Calculated properties

According to PBEsol, the Σ11(441)/(-2-25)[1-10] asymmetric tilt GB in fcc Rh (remark: the same calculation in r2SCAN missed its lab check; a lower structure may exist; may depend on the cell's size) has an EGB of 1.301 J m⁻².
According to PBEsol, the Σ65 (970)[001] symmetric tilt grain boundary in bcc Mo (remark: the same calculation in r2SCAN missed its lab check) has an EGB of 1.490 J m⁻².
According to RPBE, the Σ89 (994)[1-10] symmetric tilt grain boundary in bcc W (remark: the same calculation in r2SCAN missed its lab check) has an EGB of 2.674 J m⁻².
At the RPBE level, the (1 1 10)[1-10] STGB in C11b MoSi2 (remark: not checked against measurements) shows an EGB of 2.018 J m⁻².
According to PBEsol, the (110)/(114)[1-10] Σ3 asymmetric tilt GB in CsCl-structured NiAl (remark: not checked against measurements) has an EGB of 0.751 J m⁻².
According to PBEsol, the Σ9 (7 7 10)/(-1 -1 14)[1-10] asymmetric tilt grain boundary in bcc Ta (remark: the same calculation in r2SCAN missed its lab check; may depend on the cell's size) has an EGB of 1.503 J m⁻².
At the PBEsol level, the (31-44) twin in hcp Ru (remark: the same calculation in r2SCAN missed its lab check) shows an EGB of 2.251 J m⁻².
At the r2SCAN level, the sigma-3 asymmetric tilt grain boundary (11-1)/(-1-15) with tilt axis [1-10] in fcc Au (remark: this method missed its lab check; a lower structure may exist) shows an EGB of 0.299 J m⁻² and an excess volume per area, ΔV/A of 0.28 angstrom.
According to r2SCAN, the Σ59 (7-13)[11-2] symmetric tilt grain boundary in fcc Cu (remark: this method missed its lab check) has an EGB of 1.018 J m⁻² and an excess volume per area, ΔV/A of 0.34 angstrom.
According to r2SCAN, the Σ73 (981)[-111] symmetric tilt grain boundary in fcc Ir (remark: this method missed its lab check; a lower structure may exist) has an EGB of 1.535 J m⁻² and an excess volume per area, ΔV/A of 0.29 angstrom.
According to RPBE, the Σ19 (331)[1-10] symmetric tilt grain boundary in fcc Ag (remark: the same calculation in r2SCAN missed its lab check) has an EGB of 0.389 J m⁻².
According to PBEsol, CsCl-type IrAl containing a Σ17 (530)[001] symmetric tilt boundary (remark: not checked against measurements) has an EGB of 1.461 J m⁻².
According to r2SCAN, the Σ43 (761)[-111] symmetric tilt grain boundary in diamond-cubic Si (remark: not checked against measurements; may depend on the cell's size) has an EGB of 0.589 J m⁻² and a GB excess volume per unit area of 0.01 angstrom.
At the r2SCAN level, the Σ3 (111)[1-10] symmetric tilt grain boundary in CsCl-type RhAl (remark: not checked against measurements) shows an EGB of 1.667 J m⁻² and an excess volume per area, ΔV/A of 0.40 angstrom.
At the r2SCAN level, the TaN (20-21) twin boundary (WC type) (remark: not checked against measurements; a lower structure may exist) shows an EGB of 2.651 J m⁻² and an excess volume per area, ΔV/A of 0.70 angstrom.
At the RPBE level, the Σ27 (115)[1-10] symmetric tilt grain boundary in fluorite CoSi2 (remark: not checked against measurements; may include another fault beside the boundary; a lower structure may exist) shows an EGB of 0.837 J m⁻².
According to r2SCAN, the Σ57 (445)[1-10] symmetric tilt grain boundary in fcc Al (remark: this method missed its lab check) has an EGB of 0.458 J m⁻² and an excess volume per area, ΔV/A of 0.26 angstrom.
At the r2SCAN level, the Σ5 (310)[001] symmetric tilt grain boundary in rock-salt MgO (remark: not checked against measurements) shows an EGB of 1.704 J m⁻² and a GB excess volume per unit area of 1.29 angstrom.
At the PBEsol level, the asymmetric 90° grain boundary (0 0 -1)/(2 -1 0) in D022 Al3Ti (remark: not checked against measurements) shows an EGB of 1.42 J m⁻².
At the PBEsol level, the (411) twin boundary in θ-CuAl2 (remark: not checked against measurements) shows an EGB of 0.465 J m⁻².
At the PBEsol level, the Σ9 (221)[1-10] symmetric tilt grain boundary in rock-salt ZrN (remark: not checked against measurements) shows an EGB of 2.426 J m⁻².
According to RPA, an asymmetric Σ3 (22-1)/(001) [1-10] tilt boundary in diamond-cubic carbon (remark: not checked against measurements; a coarse k-mesh; a lower structure may exist) has an EGB of 3.727 J m⁻².
According to RPBE, the Σ21 (4-21)[11-2] symmetric tilt grain boundary in rock-salt TaC (remark: not checked against measurements) has an EGB of 2.404 J m⁻².
According to RPBE, the Σ41 (443)[1-10] symmetric tilt grain boundary in CsCl-type RuAl (remark: not checked against measurements) has an EGB of 1.340 J m⁻².
According to r2SCAN, the (40-43) twin boundary in WC-type WC (remark: not checked against measurements) has an EGB of 3.666 J m⁻² and an excess volume per area, ΔV/A of 0.23 angstrom.